Simulation summary

Formula	Space group	System	Functional	Remark	Result
T-phase (P42/nmc) Hf0.5Zr0.5O2 (101) film with 5 layers of metal ions and vacuum on both sides	-	indexed on a 3.6 × 3.6 × 5.2 Å cell, Hf and Zr in alternate planes, with 2 × (O replaced by 2 F) on each face per 45 Å² cell	r²SCAN+rVV10	not checked against measurements	average metal–oxygen bond distance for O bonded to 4 cations on the side with the higher vacuum level 2.25 angstrom; average net Bader charge of O with 4 cation neighbors at the face with the higher E_vac -1.34 e
dissociation of adsorbed SiH2I2 into adsorbed SiHI2 and adsorbed H on the Si-terminated (021) surface of C49-TiSi2 (indexed with a < c < b)	-	-	RPBE//rev-vdW-DF2	it probably has a faster way to split; the saddle is mainly another motion than the bond's breaking; further bonds break past the saddle	TS energy vs. gas-phase reactant 0.62 eV
5-layer stack of MoS2 in AbA CaC AcA CaC AcA stacking	-	sites lettered from the bottom, anions in capitals	r²SCAN+rVV10	-	lattice constant (fixed at the monolayer value) 3.171 angstrom
amorphous InGaZnO_x (In/Ga/Zn molar ratio 1/3/2)	-	Zn atom (neighbours O at 1.89, 1.89 and 1.93 Å; H at 1.86 Å; nearest metal Zn at 2.86 Å; 1.86 Å from the defect) at interstitial H (charge 0; as H on metal; nearest metals Zn at 1.7 Å, Zn at 1.9 Å, Zn at 2.7 Å, In at 2.8 Å and Zn at 2.8 Å)	r²SCAN	a learned potential made the glass; the isotropic part lacks core polarization; this form is never the stable one in HSE06	isotropic HFCC of ⁶⁷Zn -37.4 MHz; smallest-magnitude principal value of the ⁶⁷Zn hyperfine tensor -27.3 MHz; principal ⁶⁷Zn hyperfine coupling constant of intermediate magnitude -37.0 MHz; ⁶⁷Zn hyperfine coupling Azz (largest-magnitude principal value) -47.8 MHz
gas-phase ligand exchange Ni(CH2CHCH2)Cp + SiH3N(CH3)2 → Ni(N(CH3)2)Cp + SiH3CH2CHCH2	-	-	r²SCAN-D4//ωB97X-D3(BJ)	not checked against measurements	enthalpy of reaction at 298 K 112.6 kJ/mol
gas-phase dissociation Co(CO)2(NO)(NCMe)⁺ → Co(CO)2(NO) + MeCN⁺	-	NCMe: acetonitrile	ωB97M-V//ωB97X-D3(BJ)	not checked against measurements; spin-contaminated	dissociation energy at 0 K 6.34 eV
bare Ge(100), with buckled dimers (p(2×2))	-	surface Ge atom (bonded to 3 Ge, and to Si of the adsorbate; 0.3 Å below the adsorbate-free surface's top heavy atom) beside the adsorbed product of the step SiMe3(NMe2) → SiMe3* + NMe2*, coverage 0.78 per nm²	r²SCAN on r²SCAN+rVV10 geometries	the product may have lower forms	Bader effective charge of germanium in the ground state -0.20 e; Bader charge on Ge in the core-hole state, including the charge of the hole -0.63 e
the gas-phase reaction Hf(CH3)2Cp2 + SiH3OH → Hf(OSiH3)(CH3)2Cp + CpH	-	second reactant: a molecular model of a lone silanol, in its smallest model; surface modeled: silica	transition-state theory with Eckart tunneling on PW6B95-D3(BJ)//ωB97X-D3(BJ)	not checked against measurements; part of the path wasn't followed, so the barrier may be higher	log₁₀ of the rate coefficient in cm³ molecule⁻¹ s⁻¹ at 100 °C in the high-pressure limit -25.5; log₁₀ of the rate coefficient in cm³ molecule⁻¹ s⁻¹ at 200 °C in the high-pressure limit -23.4; log₁₀ of the rate coefficient in cm³ molecule⁻¹ s⁻¹ at 300 °C in the high-pressure limit -21.9; log₁₀ of the rate coefficient in cm³ molecule⁻¹ s⁻¹ at 400 °C in the high-pressure limit -20.9
wurtzite-type Al0.75Sc0.25N with lanthanum substituted on 8.33% of the cation sites	-	stress-free, one quasi-random Al32Sc12La4N48 cell	r²SCAN+rVV10	-	mean Born effective charge of aluminum at right angles to the c axis 2.64 e; average Born effective charge of Al, ∥ c 2.75 e; mean Born effective charge of lanthanum at right angles to the c axis 3.81 e; average Born effective charge of La, ∥ c 3.82 e; mean Born effective charge of scandium at right angles to the c axis 3.07 e; average Born effective charge of Sc, ∥ c 3.33 e
bare α-Al2O3 (0001) substrate	-	Cl atom (bonded to Al of the surface) of the adsorbed product of the step MoCl5 → MoCl4* + Cl*, coverage 0.73 per nm²	r²SCAN ΔSCF on r²SCAN+rVV10 geometries	its lab check passed, but had no case like this; the product may have lower forms	Cl 2p3/2 XPS binding energy referred to the vacuum level of the surface before adsorption and calibrated to a single measured peak 203.48 eV
B82-Zr2Al	P63/mmc	r2SCAN structure	r²SCAN + Boltzmann transport with a constant mean free path	not checked against measurements	orbital contribution to the transverse MR ratio (3-axis avg., B·λ = 100 T·nm) 0.94 %; orbital contribution to the transverse MR ratio (3-axis avg., B·λ = 1000 T·nm) 32 %; relative resistivity change from orbital motion in a longitudinal magnetic field, averaged over three axes at Bℓ = 100 T nm 0.29 %; relative resistivity change from orbital motion in a longitudinal magnetic field, averaged over three axes at Bℓ = 1000 T nm 8.6 %
zinc-blende SiGe	F-43m	Rh on Si's site, an ordered alloy, net spin 1 μB at charge 0 and 0 μB at charge -1	DD-r²SCAN	the same atoms are lower as another defect; such values missed their lab check	relaxation energy in charge state 0, from the equilibrium geometry of charge state -1 0.19 eV; mean number of phonons emitted (Huang–Rhys factor) on relaxing in charge state 0 from the charge -1 geometry 13; ħω_eff, charge state q = 0, along the 0/-1 configuration coordinate 14 meV; relaxation energy in charge state -1, from the equilibrium geometry of charge state 0 0.17 eV; mean number of phonons emitted (Huang–Rhys factor) on relaxing in charge state -1 from the charge 0 geometry 13; ħω_eff, charge state q = -1, along the 0/-1 configuration coordinate 13 meV
gaseous Mo(iPrCp)2H	-	name: hydridobis(isopropylcyclopentadienyl)molybdenum	ωB97M-V without VV10//ωB97X-D3(BJ)	-	molecular dipole moment 0.63 D
CCHC(C)O* → CCC(C)O* + H* on Mo(321)	-	-	rev-vdW-DF2	this method missed its lab check	activation energy (Ea) relative to the adsorbed reactant state 0.90 eV
monoclinic Ga2O3	-	substitutional carbon impurity at the oxygen site, charge +1, spin 1/2, on the O site with 3 Ga at a mean 1.87 Å, about Cs symmetry, nucleus: O with 3 Ga at 1.84 to 1.96 Å, 3.2 Å from the atom with the most spin, mean of 2 alike	HSE06	this charge is never the stable one	p-projected spin magnetization within the atom's PAW sphere 0.022 electrons
the gas-phase protolysis MoOF4 + HCl → MoOClF3 + HF	-	-	transition-state theory with Eckart tunneling on PBE0-D3(BJ)//ωB97X-D3(BJ)	the same calculation in ωB97M-V missed its lab check on rates; part of the path wasn't followed, so the barrier may be higher	log₁₀ of the rate coefficient in cm³ molecule⁻¹ s⁻¹ at 100 °C in the high-pressure limit -19.6; log₁₀ of the rate coefficient in cm³ molecule⁻¹ s⁻¹ at 200 °C in the high-pressure limit -18.2; log₁₀ of the rate coefficient in cm³ molecule⁻¹ s⁻¹ at 300 °C in the high-pressure limit -17.2; log₁₀ of the rate coefficient in cm³ molecule⁻¹ s⁻¹ at 400 °C in the high-pressure limit -16.6
interstitial chlorine in amorphous indium gallium zinc oxide (In:Ga:Zn = 1:1:4)	-	at a site where it rests at charge -1 as a chloride ion, with Cl bonded to Zn at 2.49 Å, Zn at 2.59 Å, Zn at 2.60 Å, Fermi level at the conduction band minimum, against ½Cl2	HSE06 (relaxed in HSE06)	a learned potential made the glass; not checked against measurements; one site in one model	energy required to form the defect in charge state -1 -0.87 eV
gaseous W(NH2)2	-	name: diamidotungsten	ωB97M-V//ωB97X-D3(BJ)	a ground state's spin is unsure	proportion of W 5d character in the vertically ionised molecular orbital 63 %; proportion of W 6s character in the vertically ionised molecular orbital 16 %; proportion of N 2p character in the vertically ionised molecular orbital 15 %; RMS radius of the vertically ionized orbital 1.6 angstrom
AlRu	Pm-3m, #221	Mn_Ru at the (110) APB, with a shift of 1/2[1-11], after sliding sideways from the ideal structure	r²SCAN	-	nearest-neighbour distance of Mn at the site closest to the fault plane 2.615 angstrom; nearest-neighbor distance of Mn far from the fault 2.671 angstrom; relaxation volume far from the fault 1.6 Å3
amorphous Ta2O5 surface bearing 4.7 OH groups per nm²	-	reaction Ru(EtCp)2 → Ru(EtCp)* + EtCp* (Ru(EtCp)2 = bis(ethylcyclopentadienyl)ruthenium), 1.27 nm² cell	r²SCAN+rVV10	not checked against measurements; one patch of a glass that a learned potential made; the slab has a lower form	reaction energy to the adsorbed products, relative to the separated reactants 1.12 eV
formation of H⁺ and SiO by cleavage of the rearranged molecular ion Si(O)H⁺ in the gas phase	-	-	ωB97M-V//ωB97X-D3(BJ)	not checked against measurements	dissociation energy at 0 K 8.26 eV
amorphous-phase InGaZnO4	-	In atom (bonded to 5 O and 1 H; to 5 O without the defect; 1.79 Å from the defect) at interstitial H (charge -1; as H on metal; nearest metals In at 1.8 Å, In at 1.8 Å, Ga at 2.7 Å, Ga at 3.1 Å and In at 3.2 Å)	r²SCAN	not checked against measurements; a learned potential made the glass; usually not the lowest form at this charge; without the cell's charged background, about 0.2 eV higher per unit of positive charge; with the core hole its sign may differ	initial-state ΔBE(In 1s) vs. the In mean in the defect-free film -0.25 eV; initial-state In 1s core-level binding energy shift relative to the same atom in the defect-free structure -0.35 eV
interstitial O at the asymmetric 52.2° grain boundary (3 -4 0)/(2 -11 10) (Σ75) in fcc Ir	-	site ranked 2 of 132 from the most stable by a learned potential, 0.9 solute atoms per nm²	r²SCAN	not checked against measurements	segregation energy E_seg, referenced to the lowest-energy site in bulk Ir (negative means segregation is favorable) -1.96 eV
α-cristobalite SiO2(101) with 4.9 single silanols per nm²	-	etch step (*O)2(*S)SiF + HCl(g) → (*O)(*S)SiClF + *OH (HCl breaking the Si-O back bond; S in place of one of the site's O neighbours), 1.63 nm² cell	r²SCAN+rVV10	this method missed its lab check on barriers	activation energy Ea, referenced to the adsorbed state 1.46 eV; transition-state energy vs. reactants at infinite separation 1.13 eV; barrier height for the reverse reaction 0.36 eV
gaseous SnH2(CO)	-	name: carbonyldihydridotin	binary-encounter-Bethe (BEB) theory on Hartree-Fock orbitals with an ωB97M-V threshold	not checked against measurements	σ_max (total electron-impact ionization) 7.85 Å²; incident electron energy at maximum ionization cross section 60 eV
amorphous Si3N4 (NH2: 4.3 nm⁻², NH: 4.3 nm⁻²)	-	N atom (bonded to 2 C and Mo; 1.8 Å above the adsorbate-free surface's top heavy atom) of intact adsorbed Mo(NMe2)4, coverage 0.86 per nm²	HSE06 ΔSCF on r²SCAN+rVV10 geometries	not checked against measurements; one small patch, and a learned potential made the glass; the surface is metastable, as it has a lower form; partly dissociated, with a bond stretched by over 18%; a bond of the surface opens	core-level N 1s binding-energy shift (relative to N bonded to 2 C and Mo in gaseous Mo(NMe2)4) -0.53 eV
amorphous HfO2 with 6.7 OH per nm²	-	O atom (bonded to C, and to Hf of the surface) of intact adsorbed EtCOOH, coverage 0.84 per nm²	r²SCAN on r²SCAN+rVV10 geometries	one small patch, and a learned potential made the glass	Bader effective charge of oxygen in the ground state -1.25 e; Bader charge on O in the core-hole state, including the charge of the hole -0.72 e; number of electrons gained by the adsorbate on core-hole formation from Bader analysis, which overestimates the charge transfer 0.16
amorphous InGaZnO_x (In/Ga/Zn molar ratio 2/1/1)	-	O atom (bonded to 3 In and 1 Zn at 1.93 to 2.21 Å), defect-free, quenched sample 6	LAK on r²SCAN geometries	such values missed their lab check; a learned potential made the glass; the sign means little, as η is near 1	oxygen-17 quadrupolar coupling C_Q -1.51 MHz
Si2V (20-21) surface	P6222, #180	outer planes as cut: VSi2/VSi2/Si/VSi at depths of 0.0/0.6/1.2/1.3 Å	optB88-vdW//rev-vdW-DF2	not checked against measurements	surface energy γ 2.4 J/m^2
CTa (110) surface	Fm-3m, #225	15.8 Å slab, with a stepped cut in a cell of 4.46 × 6.31 Å, for the Ta atom 1.61 Å below the outermost atom	r²SCAN	may depend on the slab's thickness; r2SCAN probably overstates the clean faces' magnetism	q_Bader 1.78 e; closest Ta-C contact 2.122 angstrom
PdSiTi	Pnma, #62	r2SCAN structure, axes b < a < c	LAK + Boltzmann transport with a constant mean free path	not checked against measurements	orbital contribution to the transverse MR ratio (3-axis avg., B·λ = 100 T·nm) 4.4 %; orbital contribution to the transverse MR ratio (3-axis avg., B·λ = 1000 T·nm) 170 %; relative resistivity change from orbital motion in a longitudinal magnetic field, averaged over three axes at Bℓ = 100 T nm 0.79 %; relative resistivity change from orbital motion in a longitudinal magnetic field, averaged over three axes at Bℓ = 1000 T nm 15 %
Hf2Si	I4/mcm, #140	(100) top surface, current in that plane and perpendicular to [001], single crystal with fully diffuse surfaces	r²SCAN + a Boltzmann size-effect model	not checked against measurements; its bulk resistivity comes from a calculation that missed its lab check	thin-film resistivity at 295 K and 5 nm thickness 65.1 μΩ·cm; thin-film resistivity at 295 K and 10 nm thickness 50.8 μΩ·cm; thin-film resistivity at 295 K and 20 nm thickness 42.5 μΩ·cm